DFT results

## TaPt4 (space group I4/m)
DFT-HSE06 results
heat of formation: -0.69 eV atom⁻¹

## MoFe₃Si₂ (space group P4/mmm, #123)
MS-B86bl results
heat of formation: -0.31 eV atom⁻¹

## NbRuIrCu (space group Pmmm, #47)
vdW-DF-C09 results
heat of formation: -0.22 eV atom⁻¹

## Mg₂Zn₄S₅Se (space group P3m1, #156)
DFT-r2SCAN results
heat of formation: -1.18 eV atom⁻¹

## La₂Rh₄FeNiB₂ (space group I4/mmm, #139)
DFT-PBEsol results
heat of formation: -0.50 eV atom⁻¹

## LaTaO₄ (space group I4₁/a, #88)
DFT-HSE06 results
heat of formation: -3.39 eV atom⁻¹

## SiAsS (space group P1̄, #2)
vdW-DF3-opt1 results
heat of formation: -0.35 eV atom⁻¹

## B₈P₅Sb₃ (space group Pm, #6)
DFT-PBEsol results
heat of formation: -0.02 eV atom⁻¹

## Mg2CdZnTe2Se2 (space group Pmm2)
DFT-PBEsol results
heat of formation: -0.73 eV atom⁻¹

## Cs4Ca2TeS3 (space group Cm)
DFT-r2SCAN results
heat of formation: -1.64 eV atom⁻¹

## Fr6O2IBr (space group P-6m2)
DFT-PBEsol results
heat of formation: -1.32 eV atom⁻¹

## Li₂PtO₃ (space group C2/m, #12)
r2SCAN+D3(BJ)-ATM results
heat of formation: -1.53 eV atom⁻¹

## YSc₃C₂Te₂ (space group P3m1, #156)
DFT (LDA) results
remark: doubtful: it includes the strain energy of another functional's geometry
heat of formation: -0.94 eV atom⁻¹

## MgPbSn₄Se₆ (space group P2/m, #10)
MACE-MPA-0 (machine-learned potential) results
heat of formation: -0.56 eV atom⁻¹

## NbWRuC (space group P6̄m2, #187)
DFT-PBEsol results
heat of formation: -0.19 eV atom⁻¹

## Rb₂HfF₄Cl₂ (space group C2/m, #12)
TM results
heat of formation: -3.05 eV atom⁻¹

## Ti3IrGa5 (space group P-62m)
MS-PBEl results
heat of formation: -0.54 eV atom⁻¹

## SnSiGe3 (space group C2/m)
DFT (LDA) results
remark: doubtful: it includes the strain energy of another functional's geometry
heat of formation: 0.04 eV atom⁻¹

## Sr₂IrNiO₆ (space group I4/m, #87)
DFT-PBEsol results
heat of formation: -1.71 eV atom⁻¹

## GaScIn₂N₄ (space group C2/m, #12)
DFT-PBEsol results
heat of formation: -0.41 eV atom⁻¹

## Ti₂FeIr₂CuGa₂ (space group P4̄m2, #115)
DFT-PBEsol results
heat of formation: -0.58 eV atom⁻¹

## Hf₂N₂Se (space group Immm, #71)
TPSS results
remark: doubtful: it includes the strain energy of another functional's geometry
heat of formation: -1.67 eV atom⁻¹

## Zn₂In (space group Cmcm, #63)
DFT-PBEsol results
heat of formation: 0.12 eV atom⁻¹

## Sn4CdSTe4 (space group R3m)
DFT-PBEsol results
heat of formation: -0.31 eV atom⁻¹